First-principles data

- ilmenite-type zinc metagermanate, temperature: 300, grain: 20: r2SCAN lattice thermal conductivity in its best direction at 300 K by the Boltzmann equation in r2SCAN 11.28 W/(m K), mean lattice thermal conductivity with one isotope of each element at 300 K by the Boltzmann equation in r2SCAN 10.24 W/(m K), share of the heat-carrying phonons' scattering that is by four-phonon collisions at 300 K by the Boltzmann equation in r2SCAN 9.6 %, free path beyond which half of the heat is carried at 300 K by the Boltzmann equation in r2SCAN 49.4 nm, lattice thermal conductivity along a at 300 K by the Boltzmann equation in r2SCAN 11.28 W/(m K), lattice thermal conductivity along b at 300 K by the Boltzmann equation in r2SCAN 11.28 W/(m K)
- strontium arsenide (SrAs2) in P21/c, No. 14: r2SCAN+rVV10 shear modulus 22 GPa, Young's modulus 56 GPa
- iron chromium vanadium oxide (Fe2CrVO6) in R3, No. 146: r2SCAN+U volume 10.1 Å³/atom
- lutetium copper zinc arsenide (LuCuZnAs2) in Pnma, No. 62: r2SCAN net moment 0.00 μB/atom
- lithium cadmium phosphide (Li4CdP2) in Cc, No. 9: r2SCAN+rVV10 energy of formation -0.68 eV/atom
- indium tin oxide (In3SnO6) in Ibca, No. 73, (110) face: r2SCAN surface energy 0.66 J/m2
- lanthanum aluminum nitride (LaAl3N4) in P3121, No. 152: r2SCAN density 4.64 g/cm³, cohesive energy 5.72 eV/atom
- RbLiMg7Te6Se2 in P3m1, No. 156: HSEsol, of the electrons alone, at long wavelengths birefringence 0.278, refractive index 1.904
- AgVO3 (silver vanadium trioxide) in R3c, No. 161: r2SCAN+rVV10 net moment 0.00 μB/atom
- thallium bismuth titanium oxide (TlBiTi2O6) in R3m, No. 160: r2SCAN net moment 0.00 μB/atom
- Li5SrMgBi2Sb in R3m: r2SCAN+rVV10 bulk modulus 33 GPa
- Bi3O3S in R-3, (11-26) surface: r2SCAN surface energy 0.27 J/m2
- NH4In4IBr4 in P-4, No. 81: r2SCAN+rVV10 net moment 0.00 μB/atom
- Ba10HgPtV6O24 in P-6, No. 174: r2SCAN+U volume 18.8 Å³/atom
- Ga4Si2As2TeSe3 in P3m1, No. 156, carriers: holes: PBEsol, with HSE06's band energies hole mobility from full matrix elements, along the best axis 290 cm²/(V s), hole mobility in the basal plane 290 cm²/(V s), hole mobility along c, where the crystal is tetragonal, trigonal or hexagonal 0.0 cm²/(V s), weighted hole mobility, the mobility times the density-of-states mass to the power 3/2 60 cm²/(V s), momentum relaxation time of holes 31 fs, size of the Seebeck coefficient with 10¹⁸ holes per cm³, by that model 320 μV/K
- SnWO4 (tin(II) tungstate) in Cmmm, No. 65: r2SCAN+U largest atomic moment 0.93 μB, magnetisation 0.00 T, lead of parallel spins over the best other order -37 meV per magnetic atom